Calculated properties

Q: What does PBEsol give for a neutral Th vacancy (18-fold site) in Th2Ni17 (P63/mmc) (38 atoms per supercell)?
A: The density of states within about 0.4 eV of the Fermi level is 1.481 states/eV per atom, the spin polarisation near the Fermi level is -41.42 %, the net spin moment of the cell is 13.11 μB and the largest spin moment on one atom is 0.497 μB.

Task: estimate the SCAN result for Si4GeC3 (P-43m) (remark: doubtful).
Answer: density of states within about 0.4 eV of the Fermi level 0.086 states/eV per atom

Q: What does PBE give for Ga substituting for Si in 3R-CaSi2 (R-3m) (1 in 32)?
A: The density of states within about 0.4 eV of the Fermi level is 0.197 states/eV per atom.

Task: estimate the PBEsol result for Al substituting for Sn in GdPt2Sn (P63/mmc) (12.5% Al).
Answer: density of states within about 0.4 eV of the Fermi level 0.491 states/eV per atom, spin polarisation near the Fermi level -8.75 %, net spin moment of the cell 56.92 μB and largest spin moment on one atom 6.815 μB

Task: estimate the PBE result for a neutral C vacancy (site 2 of 3) in ZrTa5C6 (P-3m1) (36 atoms per supercell).
Answer: density of states within about 0.4 eV of the Fermi level 0.295 states/eV per atom

Q: What does LAK give for As substituting for Ge in Hf3Ge2 (P4/mbm) (1 in 12)?
A: The density of states within about 0.4 eV of the Fermi level is 0.513 states/eV per atom.

Task: estimate the LDA result for titanium nitride (Immm) (+1% biaxial strain in the (110) plane).
Answer: density of states within about 0.4 eV of the Fermi level 0.415 states/eV per atom

Q: What does PBEsol give for Ag3In (P-3m1)?
A: The density of states within about 0.4 eV of the Fermi level is 0.281 states/eV per atom.

Task: estimate the PBE+D3(BJ) result for Sb at the S position in TaMoS2Se2 (P-6m2) (-3% biaxial strain in the (0001) plane (indexed on the ordered cell), 1 in 8) (remark: doubtful).
Answer: density of states within about 0.4 eV of the Fermi level 0.545 states/eV per atom

Task: estimate the PBE+rVV10L result for NbW2CN2 (P-6m2) (remark: doubtful).
Answer: density of states within about 0.4 eV of the Fermi level 0.269 states/eV per atom

Task: estimate the PBEsol result for Ga at the Mn position in Ba2Mn2Bi2O (P63/mmc) (25% Ga-doped) (remark: not the ground state).
Answer: density of states within about 0.4 eV of the Fermi level 0.397 states/eV per atom, spin polarisation near the Fermi level -32.48 %, net spin moment of the cell 14.38 μB and largest spin moment on one atom 3.506 μB

Task: estimate the vdW-DF-cx result for TiTa6 (R-3).
Answer: density of states within about 0.4 eV of the Fermi level 1.389 states/eV per atom

Task: estimate the r2SCAN+rVV10 result for C at the B position in dinickel boride (I4/mcm) (substituted fraction x = 1/8).
Answer: density of states within about 0.4 eV of the Fermi level 0.612 states/eV per atom

Q: What does PBEsol give for gallium antimonide (P4/nmm) (remark: doubtful: it relaxed to a cell whose proportions differ from the given one's by over 8%)?
A: The density of states within about 0.4 eV of the Fermi level is 0.326 states/eV per atom.

Q: What does LDA give for Ir5Sn7 (I4mm) (remark: doubtful)?
A: The density of states within about 0.4 eV of the Fermi level is 0.380 states/eV per atom.

Task: estimate the PBEsol result for Mo4Al2CN (P-3m1).
Answer: density of states within about 0.4 eV of the Fermi level 0.756 states/eV per atom